ordered Hf0.5Zr0.5O2 (Pc, #7), strontium-hydrogen pair (Sr_Hf–H_i), polar orthorhombic phase, Hf and Zr in alternate (001) planes, charge -1, atom: Sr with 8 O at 2.26 to 3.07 Å, part of the defect by HSE06 ΔSCF on r²SCAN geometries (remark: such values missed their lab check, which had only other elements) -> Sr 3d binding energy minus that of strontium substituting for hafnium in charge state -2 0.24 eV